Simulation summary

LDA predicts that IrNiSi [F-43m] (remark: doubtful) has a total DOS at the Fermi energy of 0.755 states/eV per atom.

LDA gives Cs2AuAsCl6 [P4/mmm] (constrained to the Cs2AuSbCl6 lattice) (remark: doubtful: the k-mesh, or the interpolation on it, may be too coarse) a total DOS at the Fermi energy of 0.145 states/eV per atom.

BLYP gives B1 LuSe a total DOS at the Fermi energy of 0.453 states/eV per atom and a mean Fermi velocity ⟨v_F⟩ of 9.164 10⁵ m/s.

WC gives Li2PdIn [F-43m] (constrained to the Li2PdAl lattice) a total DOS at the Fermi energy of 0.342 states/eV per atom and a mean Fermi velocity ⟨v_F⟩ of 9.398 10⁵ m/s.

PBEsol gives PbGe [F-43m] (constrained to the SnGe lattice) a total DOS at the Fermi energy of 0.126 states/eV per atom.

PBE predicts that TiBiFe2O6 [R3] has a total DOS at the Fermi energy of 1.229 states/eV per atom, a spin polarisation of the electronic states near the Fermi level of 13.78 % and a largest local magnetic moment (spin contribution) of 3.414 μB.

r2SCAN predicts that TiTa [Cmmm] (+1% (010) biaxial strain) has a total DOS at the Fermi energy of 1.711 states/eV per atom, a mean Fermi velocity ⟨v_F⟩ of 3.540 10⁵ m/s, a total energy per atom referenced to zero strain of 1.985 meV per atom and an average in-plane normal stress (+ tensile, − compressive) of 1.891 GPa.

rVV10 gives TaWCN [Cm] a total DOS at the Fermi energy of 0.088 states/eV per atom.